thermal Co(EtCp)2 + HCHO ALD process for Co on the Co(0001) surface, doses: 10 Pa for 2 s then 100 Pa for 10 s, with 5 s purges; a mean-field microkinetic model on rev-vdW-DF2 (worse than guessing on published processes) (remark: this model missed its lab check; may miss an oxide, with no Hubbard U; the model has no sink for the precursor's carbon, so any that stays limits growth; saturation is unsure, as dense layers rebuild the surface; self-limited growth, with solid C favoured); net growth per cycle of cobalt at a deposition temperature of 200 °C: 0.49 atoms/nm²
thermal ALD of CoSi2 on Si-terminated CoSi2(111) from Co(EtCp)2, then SiH4, doses: 10 Pa for 2 s then 100 Pa for 10 s, with 5 s purges; a mean-field microkinetic model on r2SCAN+rVV10//rev-vdW-DF2 (worse than guessing on published processes) (remark: this model missed its lab check; growth from the precursor alone may be false; the model has no sink for the precursor's carbon, so any that stays limits growth; no growth of CoSi2; that may be false, as this functional puts deposition too far uphill); net growth per cycle of cobalt at a deposition temperature of 100 °C: 0.00 atoms/nm²; net growth per cycle of silicon at a deposition temperature of 100 °C: 0.00 atoms/nm²